Computed values

[ωB97M-V/SMD//B3LYP-D4] OH⁻ attack on a Si(OH)₃-OSiF₃ cluster representing SiO₂ with Si–O bond rupture in aqueous medium, associative pathway, 3 additional explicit waters, etchant concentration 1 mol/L (remark: this method missed its lab check; the change with temperature is unreliable): Δ‡G at 80 °C (greatest increase from the reactants or any preceding local minimum) = 53.8 kJ mol⁻¹, log10 of the pseudo-first-order Eyring rate constant per bond in s⁻¹ at 80 °C and 1 mol/L etchant = 4.9
[LAK on r2SCAN+rVV10 geometries] Nb-doped 2H-MoSe₂ (P63/mmc) with 3.12% of Mo sites substituted (5.0×10²⁰ cm⁻³), ordered uncharged dopants in a bulk layered crystal, r2SCAN+rVV10-optimized lattice of the undoped material, spin-orbit effects ignored (remark: not checked against measurements): impurity scattering potential for holes (rms matrix element times cell volume) at q = 0.95 Å⁻¹ and 0.30 eV from the valence band edge = 35 eV Å³
[PBEsol ΔSCF on r2SCAN+rVV10 geometries] (101)-oriented α-cristobalite SiO₂ with a single-silanol surface concentration of 4.9 × 10¹⁴ cm⁻², C atom (in C6H19HfN4; bonded to 3 H and C; one of 2 alike) of the adsorbed product of the step O-Hf(NEtMe)3* + N2H4 → O-Hf(NEtMe)2(NHNH2)* + HNEtMe (earlier: Hf(NEtMe)4 binds at O-H and loses NEtMe as HNEtMe), adsorbed at a surface density of 0.61 × 10¹⁴ per cm² (remark: its lab check passed, but had no case like this; the product may have lower forms): carbon 1s ionisation energy referred to the adsorbate-free surface's vacuum level after calibration against a single measured line = 289.94 eV
[BEEF-vdW on rescaled rev-vdW-DF2 geometries] Si-terminated tetragonal MoSi₂(112) surface with one Si atom at 0.5 Å depth replaced by Ga (remark: the same calculation in rev-vdW-DF2 missed its lab check on pure metals): E_subst for Ga replacing Si, with μ(Ga) = E(GaH₃, gas) − (3/2)E(H₂, gas) and μ(Si) = E(solid Si) per atom = -1.35 eV, energy of segregation from the corresponding site 4.4 Å deep to this site (negative if favorable) = -0.69 eV
[transition-state theory on optB88-vdW//r2SCAN+rVV10] amorphous Si3N4 with 4.3 NH2 and 4.3 NH per nm², reaction N-H* + HfCp(NMe2)3 → N-Hf(C5H5)(NMe2)2* + HNMe2 (HfCp(NMe2)3 = (cyclopentadienyl)tris(dimethylamido)hafnium) at a full inhibitor layer of 1,2,4-triazole (bound by triazole + NH2* → C2H2N3* + NH3; 3.4 per nm²), 1.16 nm² cell, gas at 10 Pa (remark: not checked against measurements; an unconfirmed saddle; its edge-sharing tetrahedra may be unusually reactive; one patch of a glass that a learned potential made; the slab has a lower form; with estimated vibrations): E_a(from adsorbed state, 250 °C) in the Arrhenius rate law = 0.64 eV, log10[k(250 °C)/s⁻¹] for the adsorbed precursor state reacting = 6.9, log10 of the probability of reaction per gas-surface collision at 250 °C = -4.4
[r2SCAN+rVV10//rev-vdW-DF2] the reaction HCHO* → HCO* + H* on W(110) (remark: not checked against measurements): Δ_rE for separately adsorbed species = -0.68 eV
[B2GP-PLYP-D3(BJ)//ωB97X-D3(BJ)] gas-phase ion-pair formation e⁻ + AuMe(CO) → AuMe⁻ + CO⁺ + e⁻ (remark: not checked against measurements): thermochemical onset at 0 K = 14.97 eV
[HSE06 ΔSCF] HfO₂/SiO₂ gate stack on Si₀.₇₅Ge₀.₂₅(001) biaxially strained to Si, Si atom (bonded to 2 O at 1.63 to 1.64 Å, 1 Si at 2.36 Å and 1 Ge at 2.45 Å; 4.6 Å from the defect's centre; 0.2 Å into the Si0.75Ge0.25 from the Si0.75Ge0.25/SiO2 interface at the channel's upper face) at interstitial H (charge +1; 0.9 Å into the Si0.75Ge0.25 from the Si0.75Ge0.25/SiO2 interface at the channel's upper face) in a stack (remark: atoms' shifts narrowly missed their lab check; one small model of the interface; the alloy is an ordered stand-in; the frozen core made Si's shifts 12% too large in test molecules): Si 2p core-level shift relative to the mean binding energy inside defect-free Si₀.₇₅Ge₀.₂₅ = 2.23 eV